Calculated properties

Task: estimate the r2SCAN result for Mo3Cu (space group Immm) (on the lattice of Mo3Ag).
Answer: calculated electronic band gap 0.0 eV

Experimentally, BeTe (F-43m) has a band gap of 2.8 eV (indirect).
Q: What does B1WC give for beryllium telluride (space group No. 164)?
A: The calculated electronic band gap is 2.7 eV.

Task: estimate the PBEsol result for In2Te (space group No. 166) (under an applied pressure of 2 GPa).
Answer: calculated electronic band gap 0.0 eV

Q: What does PBEsol give for In4GaP4Sb (space group Imm2) (at 3 GPa)?
A: The calculated electronic band gap is 0.2 eV.

Q: What does vdW-DF3-opt1 give for Na2CdGeSe4 (space group No. 82)?
A: The calculated electronic band gap is 1.4 eV.

Q: What does vdW-DF2 give for CuNb2Sb3 (space group No. 115)?
A: The calculated electronic band gap is 0.0 eV.

Task: estimate the HSE06 result for Cu2Si (space group No. 189).
Answer: calculated electronic band gap 0.0 eV

Q: What does HISS give for PdNb2Se6 (space group No. 12)?
A: The calculated electronic band gap is 0.0 eV.

Task: estimate the HSE06 result for Mg4YSc3Ir2 (space group No. 38).
Answer: calculated electronic band gap 0.0 eV

Experimentally, CuInS2 (phase not stated) has a band gap of 1.55 eV (77 K).
Q: What does HSE06 give for CuAu-ordered CuInS2 (space group P-4m2)?
A: The calculated electronic band gap is 1.2 eV.

Q: What does PBEsol give for VTa2 (space group No. 164) (constrained to the VMo2 lattice)?
A: The calculated electronic band gap is 0.0 eV.

Task: estimate the N12-SX result for HgSiTe (space group P3m1).
Answer: calculated electronic band gap 0.0 eV